(100) surface of Si₀.₅Ge₀.₅, reconstructed p(2×2) with buckled dimers and initially bare, after adsorbing 8.2 Cl per square nanometre, 1.23 nm² cell | HSE06//r²SCAN+rVV10 (remark: a rebuilt layer, which a real surface needn't reach; one random arrangement of the alloy; r2SCAN+rVV10 missed its lab check on level shifts) | E_VBM − E_vac for the upper half of the slab: -5.92 eV | LUMO energy of the top half of the slab with respect to the vacuum level: -4.55 eV
originally bare rutile-type GeO₂(110) slab with 1.9 O nm⁻² removed and 2 Br added in place of each, 1.07 nm² cell | HSE06//r²SCAN+rVV10 (remark: sensitive to the slab's thickness) | E_VBM − E_vac for the upper half of the slab: -7.91 eV | LUMO energy of the top half of the slab with respect to the vacuum level: -4.77 eV
diamond(111), with one H on each top C atom, after replacing 9.1 H per nm² by Cl, 0.88 nm² cell | HSE06//r²SCAN+rVV10 (remark: r2SCAN+rVV10 missed its lab check on level shifts) | E_VBM − E_vac for the upper half of the slab: -6.53 eV | LUMO energy of the top half of the slab with respect to the vacuum level: -1.37 eV
fluorinated bixbyite Y₂O₃(111) (3.1 bridging F/nm²) after adsorption of 0.5 HF/nm², 1.94 nm² cell | HSE06//r²SCAN+rVV10 | E_VBM − E_vac for the upper half of the slab: -6.51 eV | LUMO energy of the top half of the slab with respect to the vacuum level: -1.40 eV
GaN(101̄0) with 1.0 × 10¹⁴ OH cm⁻² replaced by Cl, starting from one OH per top Ga and one H per top N, 0.99 nm² cell | r²SCAN+rVV10 | E_VBM − E_vac for the upper half of the slab: -6.78 eV | LUMO energy of the top half of the slab with respect to the vacuum level: -3.85 eV
bare hexagonal La₂O₃(0001) after exchange of 7.5 O/nm², each for 2 Cl, 1.20 nm² cell | r²SCAN+rVV10 (remark: a rebuilt layer, which a real surface needn't reach) | E_VBM − E_vac for the upper half of the slab: -7.56 eV | LUMO energy of the top half of the slab with respect to the vacuum level: -3.80 eV
Ge(100)-(2×1), with one OH and one H on each dimer, and every OH on the same side of the row, after replacing 2.3 OH per nm² by F, 1.28 nm² cell | r²SCAN+rVV10 (remark: this method missed its lab check on level shifts) | E_VBM − E_vac for the upper half of the slab: -5.83 eV | LUMO energy of the top half of the slab with respect to the vacuum level: -4.44 eV
HF/a-InGaZnO₄ (coverage 3.4 nm⁻², clean starting surface), 1.16 nm² cell | r²SCAN+rVV10 (remark: a rebuilt layer, which a real surface needn't reach; one patch of a glass that a learned potential made) | E_VBM − E_vac for the upper half of the slab: -7.45 eV | LUMO energy of the top half of the slab with respect to the vacuum level: -5.16 eV